Relaxed structures from a DFT study of I on Se's site in Ge4Se3S (P-1)

They can include metastable forms and reference structures, such as a clean host or a free molecule. Learned potentials proposed many of the starting structures, and made any amorphous part.

A periodic cell (Ge32IS8Se23, charge +1), relaxed in r2SCAN+rVV10:
64
Lattice="-11.7588 0.0165 -0.0215 3.5389 -2.9523 -10.8487 -3.7098 -11.5476 0.0072" pbc="T T T"
Ge -5.873 -13.417 -9.557
Ge -11.721 -13.723 -9.516
Ge -6.937 -7.642 -9.545
Ge -1.114 -7.631 -9.534
Ge -9.027 -10.555 -9.399
Ge -3.458 -10.522 -9.41
Ge -4.519 -4.787 -9.445
Ge 1.338 -4.848 -9.417
Se -2.463 -13.868 -9.203
Se -8.364 -13.797 -9.24
Se -5.973 -10.88 -9.221
I -0.057 -10.935 -9.206
Se -9.413 -8.059 -9.227
Se -3.602 -8.003 -9.235
Se -7.043 -5.117 -9.215
Se -1.187 -5.119 -9.213
S -9.948 -5.165 -7.065
S -4.088 -5.118 -7.067
Se -1.732 -2.192 -7.052
S -8.83 -10.929 -7.031
S -3.106 -10.885 -6.993
Se -6.526 -7.975 -7.03
Se -0.679 -7.891 -6.985
Se -7.583 -2.23 -7.019
Ge -8.761 -13.361 -6.724
Ge -2.941 -13.312 -6.686
Ge -6.446 -10.517 -6.692
Ge -9.897 -7.566 -6.708
Ge -4.024 -7.529 -6.725
Ge -7.561 -4.771 -6.703
Ge -1.705 -4.733 -6.715
Ge -0.899 -10.284 -6.111
Ge -4.439 -9.761 -4.202
Ge -7.922 -6.93 -4.171
Ge -2.032 -6.849 -4.211
Ge -11.306 -3.939 -4.181
Ge -8.969 -1.174 -4.156
Ge -3.136 -1.17 -4.15
Ge -10.214 -9.754 -4.138
Ge -5.45 -3.95 -4.148
Se -4.326 -12.29 -3.859
S -2 -9.332 -3.912
Se -11.274 -6.477 -3.877
Se -5.407 -6.5 -3.88
Se -10.173 -12.286 -3.84
S -7.849 -9.352 -3.819
S -8.917 -3.569 -3.831
S -3.063 -3.573 -3.817
Se -4.87 -9.369 -1.706
Se -10.773 -9.345 -1.675
Se -2.462 -6.464 -1.702
Se -8.352 -6.447 -1.663
Se -11.847 -3.563 -1.686
Se -9.427 -0.667 -1.68
Se -5.961 -3.594 -1.647
Se -3.535 -0.687 -1.647
Ge -13.272 -9.701 -1.496
Ge -7.383 -9.702 -1.433
Ge -10.848 -6.805 -1.377
Ge -4.964 -6.837 -1.401
Ge -8.484 -3.917 -1.441
Ge -2.604 -3.935 -1.443
Ge -0.178 -1.057 -1.369
Ge -6.029 -1.068 -1.328

A periodic cell (Ge32IS8Se23, charge +1), relaxed in r2SCAN+rVV10:
64
Lattice="-11.7588 0.0165 -0.0215 3.5389 -2.9523 -10.8487 -3.7098 -11.5476 0.0072" pbc="T T T"
Ge -11.789 -13.402 -9.522
Ge -5.902 -13.417 -9.53
Ge -1.092 -7.673 -9.519
Ge -6.969 -7.646 -9.525
Ge -9.311 -10.565 -9.402
Ge -3.466 -10.552 -9.447
Ge -4.524 -4.792 -9.376
Ge 1.363 -4.821 -9.403
Se -8.387 -13.796 -9.172
Se -2.504 -13.818 -9.212
Se -5.981 -10.896 -9.214
Se -0.088 -10.916 -9.185
Se -9.464 -8.036 -9.216
Se -3.593 -8.022 -9.215
Se -7.048 -5.126 -9.173
Se -1.157 -5.145 -9.209
S -3.02 -10.916 -7.065
S -9.966 -5.16 -7.056
S -8.864 -10.916 -7.035
Se -6.529 -7.982 -7.016
Se -0.668 -7.995 -7
S -4.068 -5.144 -7.022
Se -7.575 -2.243 -6.973
Se -1.73 -2.207 -7.019
Ge -8.74 -13.322 -6.675
Ge -2.949 -13.321 -6.74
Ge -6.476 -10.514 -6.715
Ge -0.645 -10.517 -6.72
Ge -9.905 -7.574 -6.71
Ge -4.013 -7.568 -6.705
Ge -7.578 -4.822 -6.684
Ge -1.68 -4.754 -6.71
Ge -8.755 -1.358 -4.678
Ge -7.91 -6.944 -4.152
Ge -2.045 -6.885 -4.167
Ge -5.432 -3.987 -4.152
Ge 0.447 -3.952 -4.157
Ge -3.119 -1.167 -4.204
Ge -10.235 -9.747 -4.146
Ge -4.404 -9.705 -4.128
Se -4.313 -12.258 -3.854
Se -11.285 -6.459 -3.85
S -8.903 -3.657 -3.874
Se -10.101 -12.287 -3.845
S -7.859 -9.356 -3.783
S -2.004 -9.298 -3.817
Se -5.392 -6.525 -3.835
S -3.054 -3.583 -3.825
Se -10.805 -9.28 -1.651
Se -11.897 -3.54 -1.671
Se -3.524 -0.706 -1.66
Se -4.901 -9.362 -1.623
Se -8.325 -6.463 -1.644
Se -2.472 -6.46 -1.638
Se -5.947 -3.614 -1.648
I -9.444 -0.627 -1.624
Ge -13.333 -9.361 -1.476
Ge -8.463 -3.939 -1.468
Ge -7.417 -9.712 -1.409
Ge -2.64 -3.923 -1.446
Ge -0.459 -1.069 -1.358
Ge -10.825 -6.764 -1.34
Ge -4.977 -6.827 -1.322
Ge -6.008 -1.108 -1.31

A periodic cell (Ge32IS8Se23, charge +1), relaxed in r2SCAN+rVV10:
64
Lattice="-11.7588 0.0165 -0.0215 3.5389 -2.9523 -10.8487 -3.7098 -11.5476 0.0072" pbc="T T T"
Ge -0.266 -13.23 -10.055
Ge -5.877 -13.42 -9.603
Ge -6.96 -7.687 -9.585
Ge -9.32 -10.598 -9.465
Ge -1.087 -7.641 -9.54
Ge -3.437 -10.541 -9.444
Ge -4.493 -4.821 -9.449
Ge 1.357 -4.786 -9.439
Se -8.373 -13.825 -9.259
Se -5.95 -10.886 -9.251
Se -7.026 -5.16 -9.265
Se -2.594 -13.794 -9.222
Se -0.109 -10.833 -9.232
Se -9.454 -8.079 -9.237
Se -3.585 -8.012 -9.228
Se -1.154 -5.116 -9.19
S -8.785 -10.96 -7.074
Se -6.523 -7.967 -7.052
S -9.921 -5.219 -7.081
S -4.073 -5.139 -7.057
Se -1.787 -2.181 -7.053
S -3.025 -10.876 -7.046
Se -0.669 -7.978 -7.019
I -7.594 -2.241 -7.036
Ge -8.494 -13.33 -6.754
Ge -6.426 -10.512 -6.76
Ge -7.538 -5.055 -6.773
Ge -2.983 -13.274 -6.68
Ge -0.641 -10.501 -6.713
Ge -9.909 -7.622 -6.735
Ge -4.006 -7.551 -6.723
Ge -1.699 -4.733 -6.703
Ge -10.239 -9.75 -4.126
Ge -4.339 -9.748 -4.132
Ge -7.919 -6.939 -4.107
Ge -2.043 -6.912 -4.128
Ge -11.301 -3.955 -4.131
Ge -5.443 -3.961 -4.117
Ge -9.001 -1.152 -4.092
Ge -3.132 -1.155 -4.113
Se -10.193 -12.28 -3.799
Se -4.312 -12.279 -3.831
S -7.858 -9.351 -3.771
S -1.976 -9.345 -3.794
Se -11.283 -6.495 -3.841
Se -5.403 -6.513 -3.803
S -8.929 -3.563 -3.763
S -3.055 -3.561 -3.778
Se -10.785 -9.343 -1.637
Se -4.918 -9.325 -1.585
Se -8.353 -6.467 -1.624
Se -2.464 -6.449 -1.623
Se -11.848 -3.568 -1.643
Se -5.962 -3.591 -1.627
Se -9.432 -0.671 -1.618
Se -3.542 -0.687 -1.625
Ge -13.288 -9.684 -1.446
Ge -7.457 -9.708 -1.392
Ge -8.48 -3.933 -1.393
Ge -2.607 -3.919 -1.399
Ge -10.858 -6.815 -1.327
Ge -4.962 -6.766 -1.294
Ge -6.042 -1.069 -1.307
Ge -0.165 -1.076 -1.336

A periodic cell (Ge32IS8Se23, charge -1), relaxed in r2SCAN+rVV10 with forces of up to 0.10 eV/Å left:
64
Lattice="-11.7588 0.0165 -0.0215 3.5389 -2.9523 -10.8487 -3.7098 -11.5476 0.0072" pbc="T T T"
Ge -0.26 -13.215 -9.946
Ge -5.933 -13.395 -9.693
Ge -1.098 -7.716 -9.505
Ge -6.973 -7.573 -9.55
Ge -4.505 -4.714 -9.445
Ge -3.579 -10.575 -9.321
Ge -9.438 -10.46 -9.33
Se -9.515 -7.881 -9.325
Se -7.015 -5.022 -9.281
Ge 1.466 -4.836 -9.318
Se -2.618 -13.784 -9.233
Se -0.244 -10.774 -9.247
Se -1.085 -5.191 -9.179
Se -8.353 -13.783 -9.1
Se -6.11 -10.939 -9.081
Se -3.613 -8.033 -9.11
Se -1.663 -2.384 -7.145
S -3.031 -10.944 -6.986
S -9.265 -10.425 -6.986
Se -0.642 -8.036 -6.997
Se -6.665 -7.779 -7.02
S -9.879 -5.162 -7.031
S -3.957 -5.175 -6.979
I -7.588 -2.12 -7.036
Ge -9.814 -7.796 -6.764
Ge -7.501 -5.052 -6.769
Ge -2.769 -13.313 -6.712
Ge -0.624 -10.545 -6.715
Ge -1.511 -4.878 -6.707
Ge -7.781 -13.266 -6.585
Ge -6.939 -10.827 -6.621
Ge -4.17 -7.618 -6.616
Ge -4.986 -3.824 -5.081
Ge -10.282 -9.785 -4.051
Ge -4.437 -9.666 -4.081
Ge -7.882 -6.958 -4.085
Ge -2.066 -6.908 -4.08
Ge -11.291 -3.938 -4.115
Ge -8.944 -1.206 -4.105
Ge -2.992 -1.221 -3.995
S -2.859 -3.601 -3.862
Se -10.155 -12.302 -3.759
Se -4.251 -12.252 -3.776
S -2.05 -9.322 -3.758
Se -5.407 -6.629 -3.85
Se -11.302 -6.481 -3.804
S -7.904 -9.38 -3.714
S -8.92 -3.587 -3.726
Se -5.938 -3.622 -1.752
Se -10.843 -9.324 -1.567
Se -8.372 -6.469 -1.588
Se -2.544 -6.473 -1.598
Se -11.874 -3.571 -1.628
Se -9.434 -0.655 -1.616
Se -3.546 -0.749 -1.563
Se -4.962 -9.353 -1.527
Ge -7.491 -9.756 -1.354
Ge -13.346 -9.678 -1.42
Ge -5.076 -6.752 -1.378
Ge -2.671 -3.957 -1.443
Ge -10.886 -6.768 -1.303
Ge -8.368 -3.921 -1.342
Ge -6.058 -1.208 -1.257
Ge -0.163 -1.074 -1.295

A periodic cell (Ge32IS8Se23, charge -1), relaxed in r2SCAN+rVV10:
64
Lattice="-11.7588 0.0165 -0.0215 3.5389 -2.9523 -10.8487 -3.7098 -11.5476 0.0072" pbc="T T T"
Ge -11.932 -13.267 -9.91
Ge -5.884 -13.431 -9.775
Ge -6.9 -7.616 -9.595
Ge -1.02 -7.75 -9.527
Ge -4.403 -4.784 -9.462
Ge -3.498 -10.626 -9.383
Ge -9.373 -10.501 -9.393
Se -9.451 -7.924 -9.379
Ge 1.503 -4.859 -9.377
Se -2.559 -13.797 -9.279
Se -0.19 -10.819 -9.311
Se -6.938 -5.074 -9.334
Se -8.282 -13.823 -9.179
Se -6.028 -10.965 -9.165
Se -3.542 -8.083 -9.234
Se -1.031 -5.229 -9.23
Se -1.641 -2.397 -7.194
S -9.197 -10.469 -7.054
Se -6.58 -7.813 -7.081
S -9.806 -5.208 -7.099
S -3.972 -5.181 -7.071
I -7.504 -2.176 -7.1
S -3.003 -10.97 -7.034
Se -0.56 -8.076 -7.033
Ge -2.818 -13.359 -6.762
Ge -12.326 -10.58 -6.8
Ge -9.736 -7.81 -6.823
Ge -7.416 -5.116 -6.827
Ge -1.574 -4.886 -6.758
Ge -6.855 -10.909 -6.724
Ge -4.076 -7.579 -6.744
Ge -7.827 -13.3 -6.624
Ge -5.258 -3.974 -4.388
Ge -10.227 -9.766 -4.151
Ge -4.33 -9.79 -4.193
Ge -7.859 -6.972 -4.176
Ge -1.989 -6.979 -4.155
Ge -11.244 -3.999 -4.18
Ge -8.93 -1.196 -4.155
Ge -3.001 -1.302 -4.078
Se -10.127 -12.289 -3.857
Se -5.331 -6.582 -3.894
Se -4.23 -12.341 -3.838
S -7.842 -9.385 -3.818
S -1.956 -9.407 -3.806
Se -11.236 -6.53 -3.843
S -2.901 -3.678 -3.782
S -8.868 -3.606 -3.816
Se -5.88 -3.616 -1.792
Se -8.293 -6.498 -1.664
Se -11.769 -3.625 -1.677
Se -9.356 -0.71 -1.656
Se -10.759 -9.372 -1.63
Se -4.888 -9.386 -1.639
Se -2.431 -6.543 -1.644
Se -3.491 -0.734 -1.641
Ge -8.37 -3.955 -1.451
Ge -13.266 -9.73 -1.446
Ge -7.413 -9.738 -1.444
Ge -4.957 -6.828 -1.381
Ge -2.534 -4.024 -1.38
Ge -5.993 -1.132 -1.368
Ge -10.801 -6.829 -1.327
Ge -0.093 -1.129 -1.337

A periodic cell (Ge72IS18Se53, charge +1), relaxed in r2SCAN+rVV10:
144
Lattice="7.2487 8.5952 -10.8559 7.1351 8.7137 10.8612 10.3895 -8.62 10.8881" pbc="T T T"
S 5.525 6.323 -7.071
I 7.845 9.299 -7.037
Ge 7.901 6.48 -6.749
Ge 7.555 4.627 -4.097
Ge 13.436 4.62 -4.093
Ge 10.018 7.601 -4.097
Ge 12.354 10.401 -4.088
Se 10.081 5.042 -3.835
S 12.41 7.979 -3.779
Se 4.7 2.175 -1.624
Se 10.577 2.164 -1.623
Se 7.118 5.07 -1.617
Se 12.999 5.067 -1.607
Se 9.499 7.942 -1.613
Se 11.918 10.854 -1.613
Ge 2.193 1.835 -1.446
Ge 8.054 1.831 -1.422
Ge 13.854 1.822 -1.384
Ge 6.972 7.617 -1.403
Ge 12.851 7.614 -1.41
Ge 11.755 13.398 -1.42
Ge 4.607 4.716 -1.341
Ge 10.486 4.7 -1.331
Ge 9.403 10.48 -1.323
Ge 17.535 1.261 0.789
Ge 6.073 1.067 1.315
Ge 15.651 12.571 1.325
Ge 11.912 1.062 1.353
Ge 8.515 3.927 1.428
Ge 10.857 6.829 1.357
Ge 16.726 6.836 1.363
Ge 13.289 9.671 1.435
Ge 14.362 3.922 1.453
Se 3.565 0.685 1.611
Se 15.195 0.688 1.618
Se 5.99 3.606 1.622
Se 11.842 3.593 1.649
Se 17.696 3.675 1.625
Se 8.348 6.469 1.632
Se 14.219 6.461 1.645
Se 10.762 9.358 1.642
Se 13.135 12.211 1.623
Se 15.571 15.104 1.624
Se 9.4 0.695 1.655
Se 16.637 9.372 1.667
S 4.13 -2.214 3.811
S 10.013 -2.223 3.831
Se 6.441 0.731 3.844
S 3.126 3.544 3.793
S 8.931 3.57 3.809
S 14.777 3.573 3.828
S 7.843 9.334 3.808
S 13.717 9.322 3.815
Se 12.309 0.717 3.867
Se 5.393 6.516 3.854
Se 11.261 6.488 3.865
Se 17.131 6.506 3.875
Se 10.159 12.25 3.855
Se 16.044 12.27 3.852
Ge 6.513 -1.827 4.146
Ge 3.403 1.166 4.106
Ge 8.985 1.159 4.144
Ge 11.319 3.942 4.145
Ge 5.503 3.978 4.113
Ge 17.159 3.96 4.148
Ge 7.918 6.913 4.122
Ge 13.785 6.899 4.144
Ge 10.229 9.701 4.129
Ge 12.677 12.612 4.115
Ge 18.58 12.671 4.15
Ge 12.394 -1.835 4.161
Ge 14.822 1.153 4.151
Ge 19.667 6.894 4.164
Ge 16.092 9.702 4.154
Ge 8.66 -1.017 6.745
Ge 10.984 1.789 6.749
Ge 7.577 4.774 6.737
Ge 13.452 4.754 6.745
Ge 9.912 7.561 6.727
Ge 15.784 7.559 6.749
Ge 12.366 10.531 6.738
Ge 12.068 -3.968 6.759
Ge 14.548 -1.013 6.773
Ge 16.855 1.796 6.828
Ge 19.33 4.747 6.776
Ge 21.644 7.56 6.765
Ge 18.258 10.523 6.75
Se 8.715 -3.576 7.049
Se 14.593 -3.568 7.043
Se 7.629 2.224 7.019
Se 13.514 2.201 7.021
Se 12.433 7.981 7.02
Se 18.31 7.973 7.033
S 11.046 -0.633 7.076
S 16.926 -0.634 7.121
Se 19.388 2.201 7.069
S 9.963 5.14 7.069
S 15.841 5.132 7.073
S 21.717 5.139 7.098
S 14.75 10.919 7.069
S 20.647 10.909 7.101
Se 8.128 -0.653 9.234
Se 10.555 2.237 9.242
Se 7.039 5.125 9.235
Se 12.924 5.103 9.238
Se 9.473 8.011 9.225
Se 15.348 8.003 9.242
Se 9.167 -6.393 9.294
Se 11.634 -3.526 9.253
Se 14.005 -0.665 9.256
Se 16.42 2.238 9.295
Se 18.795 5.104 9.259
Se 21.216 8.003 9.259
Ge 11.482 -0.98 9.45
Ge 10.401 4.777 9.44
Ge 8.046 1.879 9.522
Ge 13.905 1.868 9.536
Ge 16.266 4.787 9.45
Ge 6.971 7.643 9.491
Ge 12.84 7.634 9.524
Ge 18.703 7.634 9.541
Ge 9.122 -3.819 9.559
Ge 15.372 -1.777 12.238
Ge 14.275 3.998 12.234
Ge 20.148 3.981 12.239
Ge 13.004 -4.697 12.304
Ge 11.915 1.086 12.317
Ge 17.796 1.083 12.323
Ge 10.86 6.84 12.298
Ge 22.59 6.848 12.3
Ge 16.708 6.864 12.319
Se 12.867 -2.16 12.529
Se 15.268 0.758 12.521
Se 11.764 3.629 12.513
Se 17.638 3.627 12.52
Se 14.184 6.534 12.52
Se 20.076 6.513 12.536
S 12.363 0.72 14.689
Se 14.68 3.659 14.737
Ge 14.747 1.104 15.003
Ge 17.209 4.067 15.005
Ge 16.91 1.909 17.621
Se 16.938 -0.623 17.897
S 19.268 2.304 17.95

A periodic cell (Ge72IS18Se53, charge -1), relaxed in r2SCAN+rVV10:
144
Lattice="7.2487 8.5952 -10.8559 7.1351 8.7137 10.8612 10.3895 -8.62 10.8881" pbc="T T T"
S 5.506 6.325 -7.071
I 7.906 9.336 -7.063
Ge 7.872 6.571 -6.71
Ge 10.512 7.772 -5.151
Ge 7.671 4.59 -4.116
Ge 13.418 4.606 -4.085
Se 10.134 4.918 -3.902
S 12.61 7.993 -3.927
Se 4.231 5.037 -3.847
Se 9.061 10.774 -3.812
Se 9.559 7.908 -1.722
Se 10.583 2.117 -1.589
Se 4.698 2.18 -1.603
Se 7.173 5.037 -1.626
Se 12.975 5.056 -1.618
Se 11.962 10.809 -1.561
Ge 12.774 7.584 -1.521
Ge 8.062 1.804 -1.432
Ge 13.873 1.815 -1.406
Ge 2.178 1.864 -1.429
Ge 10.433 4.696 -1.44
Ge 7.118 7.598 -1.386
Ge 11.76 13.37 -1.41
Ge 4.66 4.739 -1.334
Ge 9.423 10.345 -1.298
Ge 17.589 1.234 0.956
Ge 6.038 1.105 1.11
Ge 11.922 1.073 1.334
Ge 10.775 6.839 1.275
Ge 15.687 12.561 1.339
Ge 16.75 6.809 1.385
Ge 13.291 9.654 1.431
Ge 8.388 3.926 1.469
Ge 14.336 3.907 1.454
Se 15.206 0.681 1.62
Se 11.804 3.595 1.643
Se 17.599 3.689 1.585
Se 14.224 6.447 1.626
Se 8.28 6.469 1.648
Se 10.754 9.364 1.641
Se 13.165 12.2 1.625
Se 3.62 0.671 1.74
Se 9.427 0.692 1.661
Se 5.863 3.566 1.709
Se 16.662 9.345 1.659
Se 15.603 15.095 1.659
Se 6.591 0.554 3.668
S 10.037 -2.22 3.806
S 8.918 3.577 3.831
S 14.749 3.559 3.821
Se 11.241 6.499 3.816
S 13.714 9.303 3.801
S 7.841 9.385 3.793
Se 10.177 12.25 3.845
S 4.273 -2.263 3.851
Se 12.32 0.711 3.859
Se 17.18 6.463 3.882
Se 16.068 12.225 3.852
Ge 6.721 -1.971 4.088
Ge 17.162 3.931 4.118
Ge 11.313 3.972 4.132
Ge 13.761 6.873 4.112
Ge 7.785 6.956 4.134
Ge 10.218 9.698 4.124
Ge 16.1 9.66 4.138
Ge 12.692 12.611 4.121
Ge 12.417 -1.838 4.15
Ge 14.838 1.147 4.155
Ge 4.173 1.238 4.194
Ge 9.078 1.194 4.169
Ge 5.042 3.702 4.196
Ge 18.6 12.55 4.191
Ge 8.666 -1.015 6.744
Ge 14.599 -1.024 6.745
Ge 11.021 1.786 6.746
Ge 13.469 4.744 6.728
Ge 7.557 4.808 6.714
Ge 9.895 7.589 6.741
Ge 12.094 -3.968 6.76
Ge 16.927 1.739 6.794
Ge 19.314 4.692 6.788
Ge 15.801 7.535 6.753
Ge 12.381 10.531 6.754
Ge 18.206 10.549 6.777
Ge 5.207 1.801 6.857
Se 8.713 -3.575 7.029
Se 13.543 2.195 7.007
Se 7.689 2.253 7.017
Se 12.424 7.98 7.007
Se 18.302 7.957 7.036
S 16.962 -0.672 7.106
S 11.061 -0.633 7.064
S 15.845 5.108 7.082
S 21.703 5.112 7.119
S 9.944 5.168 7.058
S 14.753 10.853 7.059
S 20.616 10.907 7.089
Se 11.641 -3.526 9.244
Se 8.109 -0.659 9.224
Se 14.025 -0.672 9.221
Se 10.582 2.239 9.239
Se 7.037 5.13 9.231
Se 12.914 5.095 9.22
Se 15.335 7.97 9.249
Se 21.207 7.994 9.246
Se 9.182 -6.417 9.279
Se 16.456 2.203 9.268
Se 18.802 5.076 9.278
Se 9.462 8.03 9.255
Ge 11.503 -0.974 9.437
Ge 10.393 4.78 9.423
Ge 9.126 -3.848 9.534
Ge 13.943 1.848 9.528
Ge 8.075 1.863 9.525
Ge 16.286 4.741 9.457
Ge 6.949 7.649 9.503
Ge 12.831 7.62 9.501
Ge 18.689 7.62 9.523
Ge 14.29 3.95 12.203
Ge 20.17 3.976 12.217
Ge 15.366 -1.722 12.251
Ge 17.803 1.1 12.299
Ge 22.599 6.847 12.298
Ge 10.867 6.873 12.3
Ge 16.755 6.864 12.292
Ge 12.926 -4.589 12.394
Se 12.81 -2.013 12.399
Ge 11.96 1.098 12.351
Se 15.276 0.822 12.465
Se 17.661 3.646 12.496
Se 11.766 3.676 12.529
Se 14.231 6.489 12.454
Se 20.091 6.512 12.521
S 13.088 -4.581 14.736
Se 15.703 -1.978 14.733
S 12.381 0.746 14.668
Se 14.708 3.66 14.698
Ge 12.529 -1.877 14.931
Ge 14.742 1.04 14.965
Ge 17.213 4.062 14.988
Ge 14.391 -1.063 17.594
Ge 16.899 1.92 17.624
Se 16.937 -0.625 17.898
S 19.272 2.306 17.955

A periodic cell (Ge72IS18Se53, charge -1), relaxed in r2SCAN+rVV10:
144
Lattice="7.2487 8.5952 -10.8559 7.1351 8.7137 10.8612 10.3895 -8.62 10.8881" pbc="T T T"
S 5.517 6.321 -7.099
I 7.911 9.326 -7.043
Ge 7.89 6.565 -6.769
Ge 10.092 7.632 -4.236
Ge 7.556 4.644 -4.102
Ge 13.423 4.612 -4.112
Ge 12.362 10.336 -4.013
Se 10.08 5.036 -3.868
S 12.454 7.935 -3.738
Se 10.561 2.172 -1.653
Se 9.503 7.95 -1.693
Se 4.689 2.19 -1.636
Se 12.988 5.037 -1.615
Se 7.111 5.076 -1.614
Se 11.892 10.857 -1.584
Ge 8.039 1.849 -1.437
Ge 13.888 1.823 -1.415
Ge 2.169 1.852 -1.435
Ge 10.459 4.712 -1.376
Ge 6.992 7.626 -1.422
Ge 12.855 7.565 -1.375
Ge 11.739 13.418 -1.43
Ge 4.596 4.739 -1.337
Ge 9.374 10.463 -1.345
Ge 17.617 1.202 1.047
Ge 6.021 1.107 1.137
Ge 11.891 1.085 1.33
Ge 15.666 12.572 1.323
Ge 14.33 3.907 1.449
Ge 10.791 6.815 1.363
Ge 16.757 6.814 1.397
Ge 13.283 9.654 1.42
Ge 8.372 3.935 1.476
Se 15.209 0.677 1.613
Se 11.787 3.611 1.648
Se 17.599 3.67 1.596
Se 14.227 6.445 1.631
Se 8.282 6.476 1.637
Se 10.747 9.359 1.636
Se 13.149 12.2 1.609
Se 15.586 15.115 1.624
Se 3.604 0.709 1.688
Se 9.406 0.709 1.651
Se 5.859 3.571 1.729
Se 16.648 9.355 1.662
Se 6.525 0.554 3.69
S 4.194 -2.269 3.797
S 10.001 -2.199 3.795
Se 12.303 0.717 3.837
S 8.888 3.573 3.834
S 14.736 3.558 3.811
S 13.703 9.318 3.79
S 7.823 9.418 3.772
Se 10.162 12.261 3.837
Se 16.069 12.256 3.823
Se 11.235 6.494 3.864
Se 17.18 6.461 3.882
Ge 6.59 -1.991 4.071
Ge 12.374 -1.831 4.142
Ge 14.821 1.141 4.132
Ge 11.277 3.947 4.137
Ge 17.151 3.933 4.111
Ge 13.764 6.886 4.114
Ge 7.729 6.987 4.116
Ge 10.192 9.711 4.11
Ge 16.093 9.701 4.132
Ge 12.684 12.615 4.09
Ge 4.071 1.204 4.225
Ge 9.01 1.172 4.151
Ge 5.05 3.584 4.198
Ge 7.52 4.789 6.645
Ge 12.065 -3.968 6.747
Ge 8.648 -1.013 6.731
Ge 14.561 -1.016 6.722
Ge 10.977 1.8 6.725
Ge 13.44 4.774 6.713
Ge 9.875 7.589 6.718
Ge 15.779 7.579 6.741
Ge 18.252 10.521 6.719
Ge 12.35 10.551 6.73
Ge 16.868 1.8 6.787
Ge 19.312 4.758 6.76
Se 8.702 -3.569 7.011
Se 14.589 -3.568 7.033
Se 7.609 2.223 6.988
Se 13.498 2.218 6.998
S 9.924 5.163 7.034
Se 12.406 8 7.001
Se 18.292 7.977 7.036
S 11.034 -0.625 7.055
S 16.93 -0.632 7.093
Se 19.397 2.216 7.054
S 21.697 5.124 7.103
S 15.819 5.151 7.073
S 14.73 10.927 7.052
S 20.635 10.904 7.081
Se 11.622 -3.522 9.23
Se 8.133 -0.658 9.217
Se 14.007 -0.66 9.188
Se 10.536 2.257 9.208
Se 7.011 5.126 9.172
Se 12.899 5.114 9.193
Se 18.773 5.112 9.245
Se 9.45 8.028 9.226
Se 15.316 8.024 9.227
Se 21.205 8.001 9.224
Se 9.186 -6.42 9.251
Se 16.406 2.251 9.252
Ge 11.483 -0.977 9.429
Ge 10.37 4.799 9.395
Ge 16.248 4.793 9.443
Ge 9.109 -3.864 9.517
Ge 8.04 1.882 9.489
Ge 13.898 1.871 9.51
Ge 6.943 7.649 9.474
Ge 18.699 7.647 9.529
Ge 12.81 7.651 9.5
Ge 14.294 3.969 12.189
Ge 20.153 3.986 12.225
Ge 15.357 -1.702 12.266
Ge 11.954 1.086 12.332
Ge 17.772 1.134 12.287
Ge 22.586 6.85 12.284
Ge 10.882 6.904 12.307
Ge 16.721 6.885 12.287
Ge 12.941 -4.616 12.426
Se 12.816 -2.04 12.38
Se 15.241 0.853 12.413
Se 11.77 3.651 12.414
Se 14.203 6.504 12.444
Se 17.645 3.673 12.485
Se 20.072 6.518 12.521
Se 15.657 -1.901 14.741
S 12.37 0.758 14.652
Se 14.67 3.68 14.691
S 13.09 -4.575 14.755
Ge 12.537 -1.869 14.907
Ge 14.747 1.022 14.929
Ge 11.389 4.008 14.907
Ge 17.166 4.079 14.973
Ge 14.393 -1.051 17.569
Ge 16.885 1.934 17.603
Se 16.928 -0.614 17.878
S 19.258 2.312 17.95

A periodic cell (Ge32IS8Se23, charge -1), relaxed in r2SCAN+rVV10:
64
Lattice="-11.7588 0.0165 -0.0215 3.5389 -2.9523 -10.8487 -3.7098 -11.5476 0.0072" pbc="T T T"
Se -4.19 -2.72 -9.683
Ge -11.369 -13.123 -9.552
Ge -5.498 -13.561 -9.52
Ge -7.049 -7.616 -9.526
Ge -9.565 -10.26 -9.393
Ge -1.109 -7.672 -9.442
Ge -4.36 -5.178 -9.406
Se -0.293 -10.766 -9.268
Ge -3.574 -10.674 -9.293
Se -9.604 -7.67 -9.304
Se -6.926 -5.088 -9.263
Ge 1.521 -4.708 -9.309
Se -2.35 -13.722 -9.161
Se -6.106 -11.061 -9.196
Se -3.631 -8.126 -9.161
Se -1.064 -5.13 -9.173
Ge -8.936 -12.611 -8.242
S -3.107 -10.936 -6.965
S -9.402 -10.222 -7.014
Se -6.651 -7.938 -7.019
S -4.014 -5.179 -7.035
S -9.807 -5.049 -7.005
Se -1.697 -2.299 -7.003
Se -0.733 -8.001 -6.948
Ge -7.212 -11.336 -6.82
Ge -9.894 -7.636 -6.758
I -7.278 -2.29 -6.815
Ge -2.876 -13.356 -6.723
Ge -0.667 -10.524 -6.711
Ge -4.156 -7.6 -6.681
Ge -7.396 -5.291 -6.748
Ge -1.622 -4.828 -6.703
Ge -10.307 -9.71 -4.11
Ge -4.434 -9.719 -4.139
Ge -7.975 -6.958 -4.101
Ge -2.069 -6.926 -4.104
Ge -5.455 -4.002 -4.113
Ge 0.436 -3.957 -4.138
Ge -3.144 -1.222 -4.126
Ge -9.015 -1.145 -4.131
Se -4.344 -12.28 -3.858
Se -10.186 -12.237 -3.825
S -7.915 -9.347 -3.776
S -2.046 -9.349 -3.756
Se -11.321 -6.472 -3.804
Se -5.438 -6.538 -3.826
S -3.054 -3.65 -3.773
S -8.945 -3.563 -3.765
Se -11.872 -3.562 -1.663
Se -9.483 -0.69 -1.678
Se -4.942 -9.368 -1.627
Se -10.81 -9.341 -1.627
Se -8.408 -6.464 -1.607
Se -2.529 -6.473 -1.597
Se -5.972 -3.617 -1.634
Se -3.549 -0.709 -1.642
Ge -13.309 -9.718 -1.432
Ge -7.45 -9.723 -1.398
Ge -8.504 -3.926 -1.396
Ge -2.641 -3.931 -1.394
Ge -6.043 -1.085 -1.366
Ge -0.242 -1.059 -1.355
Ge -10.912 -6.817 -1.282
Ge -5.04 -6.845 -1.314
